Calculated properties

Calculations on a neutral Si vacancy (site 3 of 8) in Si2CGe (Cm) (48-atom cell) with r2SCAN yield a mean outward shift of the defect site's first shell of neighbours of -0.384 Å and a largest shift of a host atom of 0.417 Å.

With r2SCAN, we obtain for a neutral W vacancy (next to 1 Ge and 9 Si) in W3GeSi5 (Fmm2) (27-atom cell) a mean outward shift of the defect site's first shell of neighbours of -0.024 Å and a largest shift of a host atom of 0.108 Å.

With r2SCAN+rVV10, we obtain for neutral S on the Te site in MoSTe (P-6m2, #187) (54-atom host supercell) a mean outward shift of the defect site's first shell of neighbours of -0.033 Å and a largest shift of a host atom of 0.089 Å.

With r2SCAN, we obtain for a neutral Se vacancy (next to 4 In) in SnGeIn4Se8 (R3m) (28-atom cell) a mean outward shift of the defect site's first shell of neighbours of -0.258 Å and a largest shift of a host atom of 1.462 Å.

Calculations on a neutral Al vacancy (14-fold site) in NdFe4Al8 (I4/mmm) (26-atom cell) with PBEsol yield a mean outward shift of the defect site's first shell of neighbours of -0.010 Å and a largest shift of a host atom of 0.209 Å.

Calculations on a neutral Se vacancy (site 3 of 6) in ZrTiSe3Te (Pm) (24-atom cell) with r2SCAN+D3(BJ) yield a mean outward shift of the defect site's first shell of neighbours of 0.162 Å and a largest shift of a host atom of 0.198 Å.

With r2SCAN+D3(BJ), we obtain for a neutral Sn-on-Ta antisite in TaSnSSe3 (P3m1) (24-atom cell) a mean outward shift of the defect site's first shell of neighbours of 0.093 Å and a largest shift of a host atom of 0.131 Å.

With PBEsol, we obtain for a neutral vacant Se site (site 2 of 2) in ordered Mg0.5Cd0.5Se (Pmc2_1, #26) (32-atom host supercell) a mean outward shift of the defect site's first shell of neighbours of -0.322 Å and a largest shift of a host atom of 0.751 Å.